Task: estimate the MACE-MPA-0 (machine-learned potential) result for tetragonal TaAlW₆ (P4/mmm).
Answer: G_VRH 98.11 GPa, E_VRH 264.7 GPa, second-order elastic constant C11 433.4 GPa, second-order elastic constant C12 227.6 GPa, second-order elastic constant C13 224.1 GPa and second-order elastic constant C33 412.6 GPa

Task: estimate the PET-OMAD-S+D3(BJ) (machine-learned potential) result for monoclinic Si₂STe₂Se (Cm).
Answer: G_VRH 9.13 GPa, E_VRH 23.46 GPa, highest Gamma-point phonon wavenumber of the calculated cell 515.3 cm^-1, ΔH_mix relative to Si₂SSe₃ (Cm) and Si₂STe₃ (Cm) 8.313 meV per atom and VRH Poisson's ratio 0.286

Task: estimate the PET-MAD-S 1.6 (machine-learned potential) result for D1a TiCu₄.
Answer: G_VRH 62.81 GPa, E_VRH 164.9 GPa, second-order elastic constant C11 203.2 GPa, second-order elastic constant C12 111.4 GPa, second-order elastic constant C13 124.3 GPa and second-order elastic constant C33 190.6 GPa

Task: estimate the MACE-MPA-0 (machine-learned potential) result for CaYPd4In2 (P-6m2).
Answer: G_VRH 28.44 GPa, E_VRH 73.54 GPa, second-order elastic constant C11 118.1 GPa, second-order elastic constant C12 52.74 GPa, second-order elastic constant C13 35.28 GPa and second-order elastic constant C33 72.26 GPa

Q: What does PET-OMAD-S (machine-learned potential) give for Al4AsSb3 (P3m1)?
A: The G_VRH is 29.17 GPa, the E_VRH is 74.20 GPa, the second-order elastic constant C11 is 95.28 GPa, the second-order elastic constant C12 is 38.82 GPa, the second-order elastic constant C13 is 26.66 GPa and the second-order elastic constant C33 is 113.5 GPa.

Q: What does PET-MAD-S 1.6 (machine-learned potential) give for hexagonal Ti₄SeS (P6̄m2)?
A: The G_VRH is 71.54 GPa, the E_VRH is 179.5 GPa, the second-order elastic constant C11 is 192.1 GPa, the second-order elastic constant C12 is 71.25 GPa, the second-order elastic constant C13 is 81.14 GPa and the second-order elastic constant C33 is 257.3 GPa.

Q: What does PET-OMAD-S+D3(BJ) (machine-learned potential) give for Mg3HfTi2Ir3Al3 (Imm2)?
A: The G_VRH is 65.30 GPa, the E_VRH is 172.0 GPa, the highest Gamma-point phonon wavenumber of the calculated cell is 411.6 cm^-1, the ΔH_mix relative to MgTiIrAl (F4̄3m) and MgHfIrAl (F4̄3m) is 2.388 meV per atom, the VRH Poisson's ratio is 0.317 and the polycrystalline longitudinal elastic wave velocity vl is 5.104 km/s.

Task: estimate the GGA-PBEsol result for triclinic KGaGeBrCl₅ (P1).
Answer: G_VRH 5.82 GPa, E_VRH 15.42 GPa, VRH Poisson's ratio 0.325, polycrystalline longitudinal elastic wave velocity vl 2.817 km/s and transverse wave speed cT in a polycrystalline solid 1.435 km/s

Task: estimate the PET-OMAD-S (machine-learned potential) result for monoclinic SbTeS (C2/m) (remark: doubtful: it relaxed to a cell whose proportions differ from the given one's by over 8%).
Answer: G_VRH 13.62 GPa, E_VRH 34.91 GPa, VRH Poisson's ratio 0.281, polycrystalline longitudinal elastic wave velocity vl 2.799 km/s, transverse wave speed cT in a polycrystalline solid 1.544 km/s and θD from the mean sound velocity 170.2 K

Q: What does HSE give for orthorhombic K₂AuBrCl₃ (Amm2)?
A: The G_VRH is 6.32 GPa, the E_VRH is 16.12 GPa, the highest Gamma-point phonon wavenumber of the calculated cell is 264.9 cm^-1, the ΔH_mix relative to K₂AuBr₄ (P4/mmm) and K₂AuCl₄ (P4/mmm) is -0.214 meV per atom, the VRH Poisson's ratio is 0.275 and the polycrystalline longitudinal elastic wave velocity vl is 2.434 km/s.

Task: estimate the PET-OMAD-S+D3(BJ) (machine-learned potential) result for InZn3GaSe6 (R3m).
Answer: G_VRH 19.76 GPa, E_VRH 53.46 GPa, second-order elastic constant C11 94.86 GPa, second-order elastic constant C12 48.60 GPa, second-order elastic constant C13 39.70 GPa and second-order elastic constant C33 98.52 GPa

Q: What does GFN1-xTB (tight binding) give for tetragonal In₅N₄Sb (I4̄)?
A: The G_VRH is 16.07 GPa, the E_VRH is 44.45 GPa, the second-order elastic constant C11 is 82.71 GPa, the second-order elastic constant C12 is 50.70 GPa, the second-order elastic constant C13 is 54.02 GPa and the second-order elastic constant C33 is 90.52 GPa.

Task: estimate the PET-OMat-S (machine-learned potential) result for rhombohedral Cd₆HgS₆Se (R3m).
Answer: G_VRH 17.22 GPa, E_VRH 46.44 GPa, second-order elastic constant C11 79.31 GPa, second-order elastic constant C12 39.17 GPa, second-order elastic constant C13 34.50 GPa and second-order elastic constant C33 85.17 GPa

Task: estimate the rVV10 result for monoclinic Cd₂MnI₂Cl₄ (C2/m).
Answer: G_VRH 7.88 GPa, E_VRH 20.89 GPa, highest Gamma-point phonon wavenumber of the calculated cell 211.8 cm^-1, max. atomic spin moment ms 4.456 μ_B, ΔH_mix relative to Cd₂MnI₆ (P3̄1m) and Cd₂MnCl₆ (P3̄1m) 8.237 meV per atom and VRH Poisson's ratio 0.326

Q: What does PET-OMat-S (machine-learned potential) give for trigonal Hf₄In₂CO (P3̄m1)?
A: The G_VRH is 61.18 GPa, the E_VRH is 157.2 GPa, the second-order elastic constant C11 is 199.1 GPa, the second-order elastic constant C12 is 62.20 GPa, the second-order elastic constant C13 is 95.25 GPa and the second-order elastic constant C33 is 197.3 GPa.

Q: What does PET-OMat-S (machine-learned potential) give for monoclinic CsNa₂SbSe₃S (Cm)?
A: The G_VRH is 7.62 GPa, the E_VRH is 19.77 GPa, the highest Gamma-point phonon wavenumber of the calculated cell is 347.5 cm^-1, the ΔH_mix relative to CsNa₂SbSe₄ (I4̄2m) and CsNa₂SbS₄ (I4̄2m) is 1.172 meV per atom, the VRH Poisson's ratio is 0.297 and the polycrystalline longitudinal elastic wave velocity vl is 2.760 km/s.

Task: estimate the PET-OMAD-S (machine-learned potential) result for TiAuZnSn (Pmmm).
Answer: G_VRH 44.91 GPa, E_VRH 119.1 GPa, VRH Poisson's ratio 0.326, polycrystalline longitudinal elastic wave velocity vl 4.076 km/s, transverse wave speed cT in a polycrystalline solid 2.071 km/s and θD from the mean sound velocity 268.7 K

Q: What does PET-OMat-S (machine-learned potential) give for NaAuBaTeSe (P2)?
A: The G_VRH is 8.23 GPa, the E_VRH is 22.16 GPa, the highest Gamma-point phonon wavenumber of the calculated cell is 214.5 cm^-1, the ΔH_mix relative to NaAuBaSe₂ (P2/c) and NaAuBaTe₂ (P2/c) is 7.319 meV per atom, the VRH Poisson's ratio is 0.346 and the polycrystalline longitudinal elastic wave velocity vl is 2.520 km/s.

Task: estimate the PET-OMat-S (machine-learned potential) result for monoclinic CGeSi₄ (Cm).
Answer: G_VRH 70.59 GPa, E_VRH 173.1 GPa, VRH Poisson's ratio 0.226, Vickers hardness (empirical model) 10.66 GPa, polycrystalline longitudinal elastic wave velocity vl 7.885 km/s and transverse wave speed cT in a polycrystalline solid 4.690 km/s

Q: What does GGA-PBEsol give for cubic TiTaMoAl (F4̄3m)?
A: The G_VRH is 54.04 GPa, the E_VRH is 147.6 GPa, the second-order elastic constant C11 is 222.7 GPa, the second-order elastic constant C12 is 163.7 GPa, the second-order elastic constant C44 is 80.98 GPa and the VRH Poisson's ratio is 0.366.

Task: estimate the r²SCAN result for trigonal BaGaBi (P3m1).
Answer: G_VRH 19.13 GPa, E_VRH 48.52 GPa, second-order elastic constant C11 62.93 GPa, second-order elastic constant C12 19.81 GPa and second-order elastic constant C13 25.63 GPa

Task: estimate the HSE result for CdVO3 (Cmcm).
Answer: G_VRH 25.79 GPa, E_VRH 71.74 GPa, max. atomic spin moment ms 0.787 μ_B, VRH Poisson's ratio 0.391, polycrystalline longitudinal elastic wave velocity vl 5.744 km/s and transverse wave speed cT in a polycrystalline solid 2.433 km/s

Task: estimate the MACE-MPA-0 (machine-learned potential) result for monoclinic NaLa₂CsTe₄ (P2/m).
Answer: G_VRH 11.92 GPa, E_VRH 29.98 GPa, VRH Poisson's ratio 0.257, polycrystalline longitudinal elastic wave velocity vl 2.772 km/s, transverse wave speed cT in a polycrystalline solid 1.585 km/s and θD from the mean sound velocity 151.7 K

Q: What does PET-MAD-S 1.6 (machine-learned potential) give for trigonal Sc₂LiGa₃ (P3m1)?
A: The G_VRH is 51.90 GPa, the E_VRH is 124.0 GPa, the second-order elastic constant C11 is 141.4 GPa, the second-order elastic constant C12 is 47.08 GPa, the second-order elastic constant C13 is 30.77 GPa and the second-order elastic constant C33 is 115.7 GPa.